First-principles data

Crystal	Space group	System	Functional	Result
Mo3S5Te	Cm	sheet, 2 layers	HSE06+D3	mean distance to the nearest neighbour 2.413 Å; height between the outermost atoms 10.10 Å; mean spacing of the layers 6.590 Å
(11-20)-oriented MgPbSe2 surface	R3m, rhombohedral	thickness t = 12.0 Å	HSE06 hybrid DFT	mean distance to the nearest neighbour 2.680 Å; distance between the film's outermost nuclei 11.86 Å; shortest distance between two atoms 2.527 Å
(11-20)-oriented Rh2CoAl surface	P3m1, trigonal	thickness t = 6.7 Å	r2SCAN meta-GGA	mean distance to the nearest neighbour 2.443 Å; distance between the film's outermost nuclei 5.659 Å; shortest distance between two atoms 2.349 Å
(110)-oriented BaYIn2 surface	P4/mmm, tetragonal	thickness t = 11.0 Å	r2SCAN meta-GGA	mean distance to the nearest neighbour 3.262 Å; distance between the film's outermost nuclei 9.315 Å; shortest distance between two atoms 3.021 Å